Computed values

## amorphous InGaZnO4 of low density (5.24 g/cm³), O atom (bonded to 3 In and 1 Zn; 3.64 Å from the defect) at an O vacancy holding one H (charge -1; as H on metal; the missing O was bonded to 2 Ga and 1 Zn; nearest metals Zn at 1.5 Å, Ga at 1.7 Å, Ga at 2.1 Å, In at 3.3 Å and In at 3.8 Å)
r²SCAN results
remark: such values missed their lab check; a learned potential made the glass; metals trap two of the electrons, and in HSE06 such forms are almost never as stable as charge +1
¹⁷O NMR quadrupolar coupling parameter C_Q: 3.57 MHz
electric-field-gradient (EFG) asymmetry η: 0.73